Simulation summary

Formula; Functional; Valence offset (film less substrate) [eV]; Conduction offset (film less substrate) [eV]
cubic InP(110)/cubic Rb2TeCl6(110) heterojunction; r2SCAN+rVV10 with HSE06 band edges; 1.87; 0.17
orthorhombic LaFeO3(100)/cubic ThO2(110) heterojunction; r2SCAN+rVV10 with HSE06 band edges; 0.86; -1.51